SiTe4O4F20(301) surface [I-4] was studied in r2SCAN+rVV10, where its E_surf equals 0.10 J m-2.
Nb4Ta8N11(10-17) surface [R-3m] was studied in r2SCAN, where its E_surf equals 2.94 J m-2.
AuY2KO4(01-11) surface [P-3m1] was studied in r2SCAN, where its E_surf equals 0.84 J m-2.
ZnIr2Ge2(102) surface [P-4c2] was studied in r2SCAN (remark: may be polar), where its E_surf equals 1.45 J m-2.
Within r2SCAN, the (110) surface of ScNi4As2 [P42/mnm] (no spin) is found to have an E_surf of 1.53 J m-2.
Within r2SCAN, the (120) surface of InAlO3 [Pna21] is found to have an E_surf of 1.42 J m-2.
Within r2SCAN, Rh4Al2O9(01-11) surface [P-3c1] (remark: may be polar) is found to have an E_surf of 2.01 J m-2.
Within r2SCAN, Sr3BaO4(310) surface [Pm-3m] is found to have an E_surf of 0.70 J m-2.
ThGaN(010) surface [Cmcm] was studied in r2SCAN+rVV10, where its E_surf equals 1.14 J m-2.
Within r2SCAN, the (0001) surface of LiRhAl2 [R-3m] is found to have an E_surf of 0.89 J m-2.
Li5SbTe(101) surface [P4/mmm] was studied in r2SCAN+rVV10 (remark: may be polar), where its E_surf equals 0.55 J m-2.
Within r2SCAN+rVV10, Ga2NiMg(170) surface [Cmcm] (spin-restricted) is found to have an E_surf of 1.31 J m-2.
Within r2SCAN+D4, Pt5Te6(0001) surface [R-3m] is found to have an E_surf of 0.30 J m-2.
Within r2SCAN, the (010) surface of ThCoGe2 [Cmcm] (no spin) is found to have an E_surf of 1.38 J m-2.
Within r2SCAN, AlMoWTa(010) surface [Pmmm] is found to have an E_surf of 3.01 J m-2.
MoMg3O6(12-32) surface [R-3] was studied in r2SCAN (remark: perhaps lowered by a distortion), where its E_surf equals 1.04 J m-2.
The (11-20) surface of La3Mg3Ni2Zn [P-62m] (no spin) was studied in PBEsol, where its E_surf equals 0.97 J m-2.
Within r2SCAN+rVV10, AgI(401) surface [C2/c] is found to have an E_surf of 0.24 J m-2.
Within r2SCAN, Hg6Zr13N8(0001) surface [P-3m1] is found to have an E_surf of 0.87 J m-2.
Within r2SCAN, Al2TiGe(114) surface [I4/mmm] is found to have an E_surf of 0.84 J m-2.
Within r2SCAN, the (101) surface of Sc2Pt2SnSb [P-4m2] is found to have an E_surf of 1.40 J m-2.
Within r2SCAN, Au4BaRb2(100) surface [I-42d] (remark: perhaps lowered by a distortion) is found to have an E_surf of 0.31 J m-2.
The (10-11) surface of SrBe3O4 [P-62c] was studied in r2SCAN, where its E_surf equals 1.32 J m-2.
Within r2SCAN+rVV10, the (10-11) surface of NaMoAs2 [P-6m2] is found to have an E_surf of 0.74 J m-2.
Cu2NaAsS4(101) surface [I-42m] was studied in r2SCAN+rVV10, where its E_surf equals 0.37 J m-2.
Within r2SCAN, Ga2MnMgN4(010) surface [Pmn2_1] is found to have an E_surf of 1.46 J m-2.
Within r2SCAN, Ti3P-type Nb3Si(210) surface [P4_2/n] is found to have an E_surf of 2.50 J m-2.
Within r2SCAN, the (01-15) surface of Ni3Al2Si2 [R-3m] (no spin) is found to have an E_surf of 1.30 J m-2.
Within r2SCAN+rVV10, the (01-11) surface of SiBCP [P3m1] (remark: may be polar) is found to have an E_surf of 2.60 J m-2.
Sn8Pd40Sc7Si(101) surface [I4/mmm] was studied in r2SCAN, where its E_surf equals 1.39 J m-2.
Within r2SCAN+rVV10, the (10-13) surface of W2As3TeSe3 [P312] (remark: may be polar) is found to have an E_surf of 0.60 J m-2.
Within r2SCAN, the (100) surface of ThFe2B2 [Fddd] (no spin) is found to have an E_surf of 2.31 J m-2.